Computed values

* InGaZnO4 in the amorphous state, O atom (neighbours Ga at 1.89 Å (which has 4 O), Zn at 1.95 Å (4 O), In at 2.30 Å (6 O), In at 2.50 Å (5 O); 3.98 Å from the defect) at an O vacancy (charge +2; the missing O was bonded to 3 In and 1 Zn; nearest metals In at 2.1 Å, Zn at 2.2 Å, In at 2.4 Å, In at 2.9 Å and Ga at 3.0 Å): LAK with a full core hole on r²SCAN geometries (remark: such values missed their lab check; a learned potential made the glass) shift of the onset of the O K-edge absorption (relative to the same atom without the defect) -0.73 eV, shift of the centroid of the O K-edge absorption (relative to the same atom without the defect) -0.37 eV
* W(110), with half a layer of O in threefold hollows (2×1), reaction MoF6 → MoF5* + F*, 1.13 nm² cell, gas at 10 Pa: transition-state theory on rev-vdW-DF2//r²SCAN+rVV10 (remark: this method missed its lab check on sticking probabilities; includes a rearrangement of the surface; other bonds change too; the product can fall back, so it assumes a further step that takes 1 s) log10 of the net rate per site in s⁻¹, ignoring competing reactions (150 °C) 0.3, log10 of the net rate per site in s⁻¹, ignoring competing reactions (250 °C) -1.6, log10 of the net rate per site in s⁻¹, ignoring competing reactions (350 °C) -3.4, log10 of the net rate per site in s⁻¹, ignoring competing reactions (450 °C) -4.7
* rough fcc Ir(111) surface with 0.5 monolayer of self-adatoms randomly distributed over lattice sites, averaged over 2 configurations, surface cell area 102 Å²: r2SCAN meta-GGA (remark: not checked against measurements) fraction of reflected electrons that keep their in-plane wavevector 0.22, fraction of electrons reflected into another band 0.52
* the fourth transition state in the aqueous cleavage of the Si-O bond of Si(NH2)2(OH)-OSiH3 (a cluster model of silicon oxynitride) by acid hydrolysis with H3O⁺, 3 further explicit waters, etchant at 1 mol/L, associative path; at this point: Si-O forms: ωB97M-V/SMD//B3LYP-D4 Si-O Wiberg bond order (bond to the leaving group) 0.65, intrinsic atomic orbital charge on the central Si 1.82 e, intrinsic atomic orbital charge on the leaving O -1.03 e, Si-O Wiberg bond order (forming bond) 0.16
* H/Si(110) at 1 ML coverage (one H atop each surface Si), band of the Si-H stretch of SiH bonded to three Si (5 modes per cell) at the reacting site before the step Si-H* + MoO2Cl2 → Si-MoO2Cl* + HCl, cell covering 1.3 square nanometres: GGA-PBEsol mean length of the stretching bonds 1.508 Å
* alpha-quartz silica in P3_221, No. 154, O-H pair (O(i)–H(i)), 0 charge state, S = 1/2, symmetry close to C1: r²SCAN on HSE06 geometries net spin on all the H atoms 0.01 electrons, net spin on all the O atoms 1.00 electrons, net spin on all the Si atoms -0.01 electrons
* bare Mo(110), etch step CF4(g) → CF3 (on 3 Mo) + F (on 3 Mo) (CF4 breaking its C-F bond), 1.12 nm² cell: transition-state theory on RPBE//r²SCAN+rVV10 (remark: not checked against measurements) log10 of the rate of crossing the barrier in s⁻¹ (from the gas at 1 Torr, per free site, 25 °C) -20.9, log10 of the rate of crossing the barrier in s⁻¹ (from the gas at 1 Torr, per free site, 250 °C) -10.4, log10 of the rate of crossing the barrier in s⁻¹ (from the gas at 1 Torr, per free site, 600 °C) -4.5
* amorphous HfO2 with 6.7 OH per nm², reaction [C6H6N]* + MoCl5 → Cl* + [C6H6N]MoCl4 at a full inhibitor layer of aniline (bound by aniline + OH* → C6H6N* + H2O; 4.2 per nm²), less one molecule per cell,, 1.19 nm² cell: r²SCAN+rVV10 (remark: not checked against measurements; one patch of a glass that a learned potential made) transition-state energy (relative to the separated reactants) -0.89 eV, activation barrier (from the adsorbed state) 0.97 eV, reaction energy (from the separated reactants to the separated products) -0.86 eV
* Ru(CH2CHCHCH2)(CO)2/Ru(0001) adsorption system: rev-vdW-DF2 net Bader charge on the adsorbate -0.61 e, work function change on adsorption (one adsorbate per 1.02 nm²) -0.43 eV, highest harmonic wavenumber of the adsorbate 3112 cm-1
* adsorbed SiF2 on Si-terminated NiSi2(111): RPBE//rev-vdW-DF2 (remark: the same calculation in rev-vdW-DF2 missed its lab check on binding energies) harmonic free energy of adsorption at 10 Pa (200 °C) 0.21 eV, harmonic free energy of adsorption at 10 Pa (300 °C) 0.46 eV, harmonic free energy of adsorption at 10 Pa (400 °C) 0.71 eV
* gas-phase CrO2(OH)2 fragmentation yielding CrO2(OH) and OH: B2GP-PLYP-D3(BJ)//ωB97X-D3(BJ) (remark: not checked against measurements; the double hybrid and the other functionals disagree; spin-contaminated) bond dissociation energy at 0 K 6.22 eV
* InGaZnO4:Ta (R3m, 11.1% substitution on the Ga site, [Ta] = 1.4×10²¹ cm⁻³), layered Ga/Zn ordering, periodically repeated neutral impurities, r2SCAN lattice of the pure host crystal, spin-orbit coupling not included: HSE06 on r²SCAN geometries (remark: not checked against measurements) Fermi level above the conduction band edge 1.914 eV
* solid Al(C3H9As)Cl3 (C3H9As has SMILES C[As](C)C), molecular crystal, sp. gr. P21/m, Z(primitive) = 2, assumed isotypic with the Ga analogue: rev-vdW-DF2 (remark: this method missed its lab check on differences between like compounds) change in zero-point energy on sublimation -3.5 kJ/mol
* gas-phase reaction Mo(MeCp)(CO)(NO) + B(OH)(OSiH3)2 → MoH(OB(OSiH3)2)(MeCp)(CO)(NO), second reactant: a molecular model of boron's hydroxyl; surface modeled: silica: ωB97M-V//ωB97X-D3(BJ) (remark: not checked against measurements) activation enthalpy at 298 K (from separated reactants, singlet path) -7.0 kJ/mol
* bare α-Al2O3(0001), Si atom (in C2H7OSi; bonded to O and 2 C, and to O of the surface) of reacted SiMe3(OH) (split into C2H7OSi (on Al and O) and CH3 (on Al)), coverage 0.73 per nm²: HSE06 ΔSCF on r²SCAN+rVV10 geometries (remark: not checked against measurements; other products may be lower) core-level Si 2p3/2 binding-energy shift (relative to Si bonded to O and 3 C in gaseous SiMe3(OH)) 0.90 eV
* amorphous HfF4, reaction Hf* + TMEDA(g) → Hf(TMEDA)* (TMEDA = tetramethylethylenediamine) at a top Hf atom (originally bonded to 6 F), 1.39 nm² cell: HSE06-D3(BJ)//r²SCAN+rVV10 (remark: not checked against measurements; one site of one small amorphous model) reaction energy of the ligand's uptake -2.13 eV
* diamond-cubic Ge in Fd-3m, interstitial H next to interstitial H, at the measured lattice, charge 0, Cs symmetry: GGA-PBEsol (remark: the cell may be too small) bond length H-H (at the defect, 64-site cell, one k-point) 0.787 Å
* the gas-phase ligand exchange TiCpCl3 + BH3 → TiHCpCl2 + BH2Cl: ωB97X-D3(BJ) Ti-H distance (new bond in the first product) 1.65 Å, Ti-H Mayer bond order (new bond in the first product) 0.93, Hirshfeld charge on the Ti in the first product 0.33 e
* one N2 molecule on unsupported monolayer h-BN containing a four-vacancy cluster (one N site and its three first neighbors) with substitutional O at its 6 edge sites, physically adsorbed: r²SCAN+rVV10 distance of its centre of mass from the sheet's mid-plane 2.42 Å, lateral distance of its centre of mass from the defect's centre 0.10 Å, acute angle between the molecule's axis and the sheet's normal 87 degrees, Bader charge of the molecule 0.00 e, shortest distance from the molecule's N to the sheet's B 3.34 Å, shortest distance from the molecule's N to the sheet's O 3.18 Å
* the gas-phase dissociative electron attachment e⁻ + AlMe2(OH) → AlMe2⁻ + OH: ωB97M-V//ωB97X-D3(BJ) (remark: not checked against measurements) thermochemical threshold energy at 0 K 4.75 eV
* TiN(100) slab, initially bare, with F surface coverage of 8.4 atoms per square nanometre, reaction F(g) → F(surface), simulation cell with a 0.71 nm² cross-section parallel to the surface: rev-vdW-DF2//r²SCAN+rVV10 (remark: not checked against measurements) mean reaction energy (from zero up to this coverage) -5.24 eV
* isolated neutral Kr–La atom pair, ΔE = E_pair − ΣE_atom, lowest electronic state identified: scalar-relativistic MP2 (remark: not checked against measurements) interaction energy (1.6 Å apart) 32.24 eV, interaction energy (1.8 Å apart) 16.39 eV, interaction energy (2 Å apart) 8.432 eV, interaction energy (2.4 Å apart) 2.238 eV, interaction energy (2.6 Å apart) 1.107 eV, interaction energy (2.8 Å apart) 0.568 eV
* first transition state in the aqueous cleavage of the Ga-O bond of Ga(OH)2(H2O)-OZn(OH)(H2O)2 (a cluster model of an oxide of In, Ga, Zn or Sn, such as IGZO or ITO) by HF, 3 further explicit waters, etchant at 1 mol/L, a path on which the metal first binds the new group; at this point: Ga-F forms: B3LYP-D4/C-PCM Ga-O distance (bond to the leaving group) 1.913 Å, magnitude of the imaginary frequency 100 cm-1, Ga-F distance (forming bond) 2.509 Å, angle between the forming bond and the bond to the leaving group 79 degrees
* 4H-SiC in P63mc, Ba on Si's site, 4H polytype, quasi-cubic (k) Si site, charge -2, no free-carrier scattering, 1e20 defects/cm³: HSE06 (partly with r²SCAN force constants) + T-matrix and Boltzmann transport (remark: the same calculation in r2SCAN missed its lab check on dopants that give free carriers; the defect's scattering is probably a little low; from a small supercell, whose images affect the defect strongly) lattice thermal conductivity at 300 K (perpendicular to c) 133 W/(m K), lattice thermal conductivity at 300 K (along c) 119 W/(m K)
* elementary step Rh(cyclo[CCHCHCHCH])(CH2CHCHCH2)(ads) → Rh(CH2CHCHCH2)(ads) + cyclo[CCHCHCHCH](ads) on the Rh(111) surface: optB88-vdW//rev-vdW-DF2 (remark: this method puts whole depositions too far uphill) reaction energy (each species adsorbed separately) 0.91 eV
* aqueous reaction of [VO2(H2O)4]⁺ with C6H6O2 to form [VO(C6H5O2)(OH)(H2O)2]⁺ and 2 H2O, ligand, in any protonation state: catecholate: ωB97M-V/SMD//B3LYP-D4 with 12 explicit outer waters (remark: not checked against measurements, and ωB97M-V/SMD's mean absolute error on binding constants is 1.8 log units) log10 of the equilibrium constant at 25 °C 2.2, standard Gibbs energy of reaction at 25 °C -12.3 kJ/mol
* HfZrO4 (HZO) in Pc, No. 7, H-F pair (H(i)–F(O)), polar orthorhombic phase, Hf and Zr in alternate (001) planes, charge -1, spin 1/2, on the O site with 1 Hf and 2 Zr at a mean 2.11 Å, about C1 symmetry, nucleus: O with 2 Zr at 2.06 to 2.17 Å and 1 Hf at 2.11 Å, 3.71 Å from the atom with the most spin: r²SCAN on HSE06 geometries (remark: this charge is never the stable one; in a test radical the isotropic part was over 25% off the all-electron value) isotropic ¹⁷O hyperfine coupling a -5.30 MHz, axial ¹⁷O hyperfine coupling b (A∥ = a + 2b) -3.37 MHz
* gas-phase dissociative electron attachment e⁻ + InCl3(thf) → InCl2(thf)⁻ + Cl, thf: tetrahydrofuran: ωB97M-V//ωB97X-D3(BJ) (remark: not checked against measurements) thermochemical threshold energy at 0 K 1.19 eV
* sulfur at the coincidence-lattice interface of iridium (111) with the tantalum-terminated (0001) face of WC-type TaN, solute coverage 1 atom per 1.02 nm², 16:13 coincidence cell, 13.9° rotation, TaN strained 2.7% and 2.7%: r2SCAN meta-GGA (remark: this method missed its lab check; an idealized interface, with no sites tried inside the TaN; the host has moments that may be an artifact; the conductor would break within itself first) Rice-Wang change in the work of separation per solute atom (negative if embrittling) (solute on the TaN fracture surface) -5.62 eV, change in the work of separation per area (solute on the TaN fracture surface) -0.88 J/m²
* zinc-blende SiGe in F-43m, Cd on Si's site, an ordered alloy, net spin 1 μB at charge -1 and 0 μB at charge -2: r2SCAN meta-GGA (remark: less sure for a partly filled level; the carrier changes its orbital on the way; from an extrapolated curve; such barriers missed their lab check, and real ones can be far lower) classical capture barrier from the configuration-coordinate curves (hole capture at charge -2) 1.07 eV
* gas-phase reaction TaCl(NH2)4 → Ta(NH2)4 + Cl: PBE0-D3(BJ) Ta-Cl distance to the leaving ligand in the reactant 2.413 Å, total Wiberg-Mayer bond order to the leaving ligand 0.70, relaxed force constant of the bond that breaks 152 N/m, Bader charge on the leaving ligand in the reactant -0.69 e, electronic dissociation energy to unrelaxed fragments 515 kJ/mol
* the aqueous cleavage of the Si-N bond of Si(NH2)3-NHSiH3 (a cluster model of silicon nitride) by NH2OH (by its O), 3 further explicit waters, etchant at 1 mol/L, associative path: ωB97M-V/SMD//B3LYP-D4 (remark: this method missed its lab check; ωB97M-V's Si-N barriers are far below those from measured etch rates) gas-phase electronic part of the Gibbs energy barrier at 25 °C 83.7 kJ/mol, continuum solvation part of the Gibbs energy barrier at 25 °C -70.7 kJ/mol, zero-point part of the Gibbs energy barrier at 25 °C 6.2 kJ/mol, thermal enthalpy part of the Gibbs energy barrier at 25 °C -0.8 kJ/mol, entropic (-TΔS) part of the Gibbs energy barrier at 25 °C 52.6 kJ/mol